Simulation summary

clean p(2×2)-reconstructed Ge(100) surface with asymmetric (buckled) dimers after uptake of 1.6 Br atoms/nm², removal of one surface atom as GeBr2(g), in-plane supercell area: 1.28 nm2 / RPBE//r2SCAN+rVV10 (remark: not checked against measurements; an upper bound) / removal energy (at the easiest site found, with any ligands taken from the surface): 2.28 eV